Computed values

Task: estimate the r²SCAN result for the (10-11) surface of Co2Ag (space group P-3m1) (4.5 Å film).
Answer: surface energy per unit area 1.48 J m⁻²

Q: What does r²SCAN+SOC give for a (10-10)-oriented Y3CuAl3Si2 surface (space group P-62m) (17.8 Å film)?
A: The surface energy per unit area is 1.24 J m⁻².

Q: What does r²SCAN+SOC give for a (111)-oriented Y6Al2N surface (space group Fm-3m) (21.9 Å film) (remark: doubtful: it includes the strain energy of another functional's geometry)?
A: The surface energy per unit area is 1.10 J m⁻².

Q: What does SevenNet-l3i5 (machine-learned potential) give for a (100)-oriented LaIrRhSb2 surface (space group P4/nmm) (6.8 Å film)?
A: The surface energy per unit area is 0.76 J m⁻².